## RuPdSi2 (P4/mmm)
DFT-PBEsol results
Debye characteristic temperature from elastic data: 374.7 K

## InAlO3 (P2_1/m)
DFT (LDA) results
Debye characteristic temperature from elastic data: 515.7 K

## NaLi2BiBr6 (R3)
DFT-PBEsol results
Debye characteristic temperature from elastic data: 156.2 K

## La3LuS4 (Cmmm)
DFT-PBEsol results
Debye characteristic temperature from elastic data: 302.9 K

## Na2CaSnSTe3 (Cm)
DFT-PBEsol results
Debye characteristic temperature from elastic data: 102.1 K

## Mg2CdZnSe4 (P-4m2)
DFT-PBEsol results
Debye characteristic temperature from elastic data: 224.4 K

## Ga3AlN3P (P3m1)
hybrid DFT (HSE06) results
Debye characteristic temperature from elastic data: 570.4 K

## GaAlSe3 (Cc)
PET-OMAD-S (machine-learned potential) results
Debye characteristic temperature from elastic data: 250.9 K

## MgZn5S4Se2 (P3m1)
DFT-PBEsol results
Debye characteristic temperature from elastic data: 312.5 K

## CsRbThSrS4 (P2/m)
DFT-PBEsol results
Debye characteristic temperature from elastic data: 233.0 K

## ordered Ge0.5Si0.5O2 (C222_1)
PET-OMAD-S (machine-learned potential) results
Debye characteristic temperature from elastic data: 398.2 K

## RbKAlF5 (Pmmm)
vdW-DF3-opt2 results
Debye characteristic temperature from elastic data: 310.6 K

## MgSc2Hf (P4/mmm)
DFT-PBEsol results
Debye characteristic temperature from elastic data: 303.0 K

## Ir2NiAu2 (R-3m)
DFT-PBEsol results
Debye characteristic temperature from elastic data: 304.7 K

## Hf2ZrAl3 (Cmmm)
DFT-PBEsol results
Debye characteristic temperature from elastic data: 353.2 K

## Hf2GaC (R-3m)
DFT-PBEsol results
Debye characteristic temperature from elastic data: 382.1 K

## LuSbO3 (R3m)
MACE-MPA-0 (machine-learned potential) results
Debye characteristic temperature from elastic data: 290.9 K

## Ga3AlN2P2 (P3m1)
DFT-PBEsol results
Debye characteristic temperature from elastic data: 467.2 K

## NaAgCaPbCl6 (R3)
DFT-PBEsol results
Debye characteristic temperature from elastic data: 160.9 K

## CaMgAu2 (P4/mmm)
HISS results
Debye characteristic temperature from elastic data: 202.8 K

## ordered GeAs0.25P0.75 (I4mm)
SevenNet-0 (machine-learned potential) results
Debye characteristic temperature from elastic data: 242.4 K

## Ca3BrCl5 (Amm2)
DFT-PBEsol results
Debye characteristic temperature from elastic data: 269.5 K

## HfPbO4 (Pmmm)
DFT (r2SCAN) results
Debye characteristic temperature from elastic data: 411.6 K

## ordered Rb0.5Li0.5F (Cmcm)
hybrid DFT (HSE06) results
Debye characteristic temperature from elastic data: 322.3 K